Calculated properties

rhombohedral CdS3SeSn3 (R3m, No. 160) by WC (remark: doubtful: it includes the strain energy of another functional's geometry) → ΔE_f -0.54 eV atom⁻¹
Rh5Pt (P-62m) by GGA-PBEsol → ΔE_f 0.04 eV atom⁻¹
monoclinic Ge3Zn2 (C2/m, No. 12) by HSE → ΔE_f 0.28 eV atom⁻¹
BaSrHg2Sb2 (P-3m1) by r²SCAN → ΔE_f -0.75 eV atom⁻¹
orthorhombic BeCu2PbSe4 (Aem2, No. 39) by r²SCAN → ΔE_f -0.41 eV atom⁻¹
CdSnGe2P3As (P1) by GGA-PBEsol → ΔE_f 0.02 eV atom⁻¹
tetragonal Pt8Ru (I4/mmm, No. 139) by GGA-PBEsol → ΔE_f 0.02 eV atom⁻¹
tetragonal Ga2IrNi3Re2 (P-4m2, No. 115) by GGA-PBEsol → ΔE_f 0.00 eV atom⁻¹
monoclinic O4RuTl4 (C2/m, No. 12) by GGA-PBEsol → ΔE_f -0.64 eV atom⁻¹
trigonal Ge3S4Te2 (P3m1, No. 156) by PET-MAD-S 1.6 (machine-learned potential) (remark: doubtful: it includes the strain energy of another functional's geometry) → ΔE_f -0.12 eV atom⁻¹
monoclinic Ge2SSeTe2 (P2, No. 3) by GGA-PBEsol → ΔE_f -0.11 eV atom⁻¹
cubic F6PdTa (Fm-3m, No. 225) by SOGGA → ΔE_f -2.39 eV atom⁻¹
tetragonal CuHfZr (P4/nmm, No. 129) by r²SCAN → ΔE_f -0.15 eV atom⁻¹
rhombohedral SSbSc2 (R-3m, No. 166) by optB88-vdW → ΔE_f -1.54 eV atom⁻¹
trigonal Nb7O30W6 (P3, No. 143) by HSE → ΔE_f -2.24 eV atom⁻¹
monoclinic C2CrHfN2Ti2 (Cm, No. 8), ordering with Cm symmetry, 29% of pairs unlike by GGA-PBEsol → ΔE_f -1.14 eV atom⁻¹
Pt2GaSi (P21/m) by MACE-MPA-0 (machine-learned potential) → ΔE_f -0.72 eV atom⁻¹
tetragonal CdK2SiTe4 (I-42m, No. 121) by r²SCAN+D3(BJ)-ATM+SOC (remark: doubtful: it includes the strain energy of another functional's geometry) → ΔE_f -0.75 eV atom⁻¹
rhombohedral Ni3PdSc4 (R-3m, No. 166) by GGA-PBEsol → ΔE_f -0.59 eV atom⁻¹
tetragonal AuCl6Cs2H (I4/mmm, No. 139) by r²SCAN → ΔE_f -1.29 eV atom⁻¹
Rh4Ru (R-3m) by GGA-PBEsol → ΔE_f 0.01 eV atom⁻¹
Cu4GeTe5 (R-3m) by PET-OMat-S (machine-learned potential) → ΔE_f 0.01 eV atom⁻¹
monoclinic AgAuS (C2/c, No. 15) by rev-vdW-DF2 → ΔE_f -0.04 eV atom⁻¹
monoclinic Pb5Se6Sr (C2/m, No. 12) by GGA-PBEsol → ΔE_f -0.78 eV atom⁻¹
Nb6Ni7 mu phase by HSE (remark: doubtful: it includes the strain energy of another functional's geometry) → ΔE_f -0.10 eV atom⁻¹
orthorhombic B2HfNb (Amm2, No. 38) by MACE-MPA-0 (machine-learned potential) → ΔE_f -0.78 eV atom⁻¹
rhombohedral CdPb2S4Sn (R-3m, No. 166) by PET-OMAD-S (machine-learned potential) → ΔE_f -0.52 eV atom⁻¹
tetragonal Mo3Nb2Ta (I4/mmm, No. 139), ordering with I4/mmm symmetry, 56% of pairs unlike by HSE (remark: doubtful: it includes the strain energy of another functional's geometry) → ΔE_f -0.16 eV atom⁻¹
tetragonal Ge4La4SiSn (P4/m, No. 83) by SCAN (remark: doubtful: it includes the strain energy of another functional's geometry) → ΔE_f -0.80 eV atom⁻¹
rhombohedral Ag3S3TeV (R3m, No. 160) by SevenNet-l3i5 (machine-learned potential) → ΔE_f -0.36 eV atom⁻¹
trigonal BiO6PPb (P312, No. 149) by DFT-LDA → ΔE_f -1.57 eV atom⁻¹
tetragonal Ag2CoY3 (P4/mmm, No. 123) by AM05 (remark: doubtful: it includes the strain energy of another functional's geometry) → ΔE_f -0.22 eV atom⁻¹